First-principles data

Formula  Space group  System  Method  Energy relative to the unstrained cell [meV/atom]  Mean in-plane stress, positive in tension [GPa]
AlAgSiS$_4$  I$\bar{4}$  +1% biaxial strain parallel to (001)  r2SCAN+D4  0.494  0.364
Y$_6$C$_3$Se$_2$S  C2/m  +1.5% biaxial strain parallel to (001), zero out-of-plane strain  r2SCAN+D3(BJ)-ATM  7.112  3.766